formula	symmetry	case	method	remark	result
SnCu₂Y₂	Cmmm	-	GAM	-	density of states within about 0.2 eV of the Fermi level 0.773 states/eV per atom; Drude plasma energy (mean over directions) 4.209 eV; resistivity times mean free path, ρλ (mean over directions) 12.43 10⁻¹⁶ Ω m²
Sn4SiGe5	Imm2	-	r2SCAN	-	density of states within about 0.2 eV of the Fermi level 0.048 states/eV per atom
ZnRhHf₄	P4/mmm	+3% biaxial strain in the (001) plane, other dimensions held	r2SCAN+SOC	-	density of states within about 0.2 eV of the Fermi level 0.567 states/eV per atom; energy relative to the unstrained cell 31.87 meV/atom; mean in-plane stress, positive in tension 8.390 GPa
Zr₂N	P-3m1	-	PBEsol	-	density of states within about 0.2 eV of the Fermi level 1.011 states/eV per atom; mean Fermi velocity 2.574 10⁵ m/s; Drude plasma energy (mean over directions) 4.056 eV; Drude plasma energy (in the basal plane) 3.945 eV; Drude plasma energy (along c) 4.270 eV; resistivity times mean free path, ρλ (mean over directions) 9.201 10⁻¹⁶ Ω m²
ZnNbTi₂	Fm-3m	-	rMS-RPBEl	-	density of states within about 0.2 eV of the Fermi level 1.016 states/eV per atom; mean Fermi velocity 2.896 10⁵ m/s
GaCu₂Ti	P4/mmm	-	HSEsol	doubtful: it relaxed to a cell whose proportions differ from the given one's by over 8%	density of states within about 0.2 eV of the Fermi level 0.683 states/eV per atom; mean Fermi velocity 3.876 10⁵ m/s
Sn3PbSi2	Imm2	+3.6% biaxial strain in the (100) plane	TPSS	-	density of states within about 0.2 eV of the Fermi level 0.166 states/eV per atom
AlCuPdIr	F-43m	+1% uniaxial strain along [110], other dimensions held	WC	-	density of states within about 0.2 eV of the Fermi level 0.383 states/eV per atom; mean Fermi velocity 5.333 10⁵ m/s